First-principles data

1. zinc blende GaAs, molybdenum at an interstitial site (Moᵢ), uncharged: HSE06 (remark: from a small supercell, whose images affect the defect strongly) distance between Mo and its 4 nearest Ga neighbours 2.56 Å, Mo–Ga bond-stretching stiffness for each of the 4 Ga atoms closest to Mo 4.9 eV/Å², distance between Mo and its 6 nearest As neighbours 2.85 Å, Mo–As bond-stretching stiffness for each of the 6 As atoms closest to Mo 2.8 eV/Å²